DFT results

Ga3AlP4 (P-43m), Ba on Al's site, an ordered alloy | DD-RSH-CAM | nearest-neighbour Ba–P distance, charge state +1 2.81 angstrom | Ba dopant offset from the lattice site at q = +1 0.91 angstrom | nearest-neighbour Ba–P distance, charge state 0 2.83 angstrom | Ba dopant offset from the lattice site at q = 0 0.82 angstrom | nearest-neighbour Ba–P distance, charge state -1 2.88 angstrom | Ba dopant offset from the lattice site at q = -1 0.61 angstrom